DFT results

formula & symmetry & system & method & result \\
\hline
tetragonal Hf$_{2}$Ti$_{2}$VN$_{5}$ & I4/mmm, no. 139 & - & GGA-PBEsol & volume per atom 10.1 A^3/atom \\
YNbCoAu & Amm2 & +0.75% uniaxial strain along [001] & r²SCAN & density of states within about 0.2 eV of the Fermi energy 0.462 states/eV per atom; Fermi velocity averaged over the Fermi surface 3.846 10⁵ m/s; strain energy 0.071 meV atom⁻¹; stress along the uniaxial loading direction (positive for tension) 0.299 GPa \\
trigonal TaVN & P3m1, no. 156 & - & r²SCAN & theoretical band gap 0.00 eV \\
MoRuPt4Si6 & Pm & +1.12% shear strain between [010] and [001] & GGA-PBEsol & mean distance to the closest neighbouring atom 2.424 Å; shortest bond length from Pt to its first coordination sphere 2.360 Å; maximum first-shell bond length around platinum 2.938 Å \\